First-principles data

HSE06+D3(BJ) run on CI2La2 [P-3m1, trigonal] finished: mean atomic volume = 29.8 Å^3/atom
B1WC run on C6H8Al2O4 [P-1, triclinic], under uniaxial strain of +2% in the [001] direction, other dimensions fixed finished: computed band gap = 3.88 eV
MACE-MPA-0 (machine-learned potential) run on Ca2OS [Pmma, orthorhombic] finished: polycrystalline shear modulus in the Voigt-Reuss-Hill approximation = 31.18 GPa, Young's modulus E in the Hill approximation = 80.18 GPa, Poisson's ratio (Voigt–Reuss–Hill average) = 0.286, longitudinal sound speed in the polycrystalline material = 6.025 km/s, aggregate shear-wave velocity VS = 3.300 km/s, θD from elastic constants = 413.5 K
r2SCAN meta-GGA run on C3Cr4O [Cmmm, orthorhombic] finished: E_f = -0.38 eV atom⁻¹
N12 run on GeMnTe3 [R-3, rhombohedral], spin polarisation off finished: density of electronic states g(E) within roughly 0.4 eV on either side of the Fermi level = 1.277 states/eV per atom
BEEF-vdW run on PdPt2Se6 [P-31m, trigonal] finished: computed band gap = 0.00 eV
r2SCAN meta-GGA run on Fe4V3 [I4/mmm, tetragonal], +2% biaxial strain parallel to (001) (remark: doubtful) finished: density of electronic states g(E) within roughly 0.2 eV on either side of the Fermi level = 0.467 states/eV per atom, spin polarisation in the vicinity of the Fermi level = -7.15 %, maximum site-projected spin moment = 2.472 μ_B
GGA-PBEsol run on Ti3NbO8 [Cmmm] finished: magnetic moment = 0.08 Bohr magnetons per atom
r2SCAN+rVV10 run on Ru4Ni5 [I4/mmm] finished: mean atomic volume = 11.8 Å^3/atom
WC run on Au2Ni3Zn3 [P-4m2, tetragonal], uniaxially strained by +1.5% along [001] finished: density of electronic states g(E) within roughly 0.2 eV on either side of the Fermi level = 0.423 states/eV per atom
PET-OMat-S (machine-learned potential) run on CoO6Pb2Sb [Fm-3m, cubic] finished: lowest optical-branch frequency at the BZ center (negative for an imaginary mode) = -143.8 cm^-1
Stillinger-Weber (force field) run on S5TeZn6 [R3, rhombohedral] finished: bulk modulus B = 78 GPa